First-principles data

orthorhombic Nb2TiN3 (space group Immm), +1.5% biaxial strain in the (100) plane by r2SCAN => longest Nb bond length in the first coordination shell 2.236 angstrom, ε_zz (z normal to the (100) plane) -1.160 %
Nb4Al (space group Fmmm), -1.5% uniaxial strain along [001] by r2SCAN => longest Nb bond length in the first coordination shell 3.423 angstrom, ⟨ε_⊥⟩ 0.448 %
monoclinic CaCdNb4O12 (space group C2/m), -1% uniaxial strain along [010] by HSE06 => longest Nb bond length in the first coordination shell 1.985 angstrom, ⟨ε_⊥⟩ 0.373 %
orthorhombic Nb3Ru (space group Cmcm), +2% biaxial strain in the (001) plane by r2SCAN => longest Nb bond length in the first coordination shell 2.853 angstrom, ε_zz (z normal to the (001) plane) -2.028 %